Calculated properties

LiTaW₃B₅ (P1̄, No. 2) / GGA-PBE / D_calc: 12.70 g/cc / decomposition energy (negative if stable): 25 meV per atom / cohesive energy per atom: 7.05 eV atom⁻¹
Ra₄SrUO₈ (C2, No. 5) / HSE / calculated lowest direct bandgap: 3.51 eV
K₃BiV₂O₈ (P3̄m1, No. 164) / r²SCAN / calculated band gap: 3.57 eV
Te₆ICl₂ (Cm, No. 8) / r2SCAN+rVV10 / volume: 33.6 A^3/atom